With PBEsol, we obtain for the (10-10) surface plane of Ca-Zn-Al-Sn compound Ca3ZnAl3Sn2 [P-62m, No. 189] (18.8-Å-thick slab) a surface energy γ of 0.86 J/m².
Calculations on ordered ZnS0.2Se0.4Te0.4(010) surface [Cm, No. 8] (4.1-Å-thick slab) with PBEsol yield a surface energy γ of 0.30 J/m².
With SCAN, we obtain for a gallium atom occupying a tellurium lattice site (Ga_Te) in beta-tellurium trioxide (1-in-8 replacement) a net spin magnetization integrated over the cell of 3 Bohr magnetons and a maximum local spin moment of 0.370 Bohr magnetons.
With r²SCAN+SOC, we obtain for the (110) surface plane of zirconium sulfide Zr3S [I-4, No. 82] (15.2-Å-thick slab) (remark: doubtful: it includes the strain energy of another functional's geometry) a surface energy γ of 1.58 J/m².